First-principles data

ordered Zr₀.₂₅Ti₀.₇₅O₂ (P1, no. 1), -0.5% biaxial strain in the (001) plane | DFT-PBE | E_strain: 0.459 meV/atom | avg. in-plane stress (+ = tension): -1.018 GPa
BN (F-43m), +3% uniaxial strain along [111], other dimensions held | DFT-r2SCAN | E_strain: 15.28 meV/atom | axial stress under uniaxial loading (tensile positive): 27.23 GPa
NbP (I4₁md, no. 109), +2.25% biaxial strain in the (001) plane | DFT-r2SCAN | E_strain: 17.71 meV/atom | avg. in-plane stress (+ = tension): 7.806 GPa
PdAu4 (C2/m), +3% biaxial strain in the (010) plane, other dimensions held | EAM (force field) | E_strain: 30.84 meV/atom | avg. in-plane stress (+ = tension): 9.116 GPa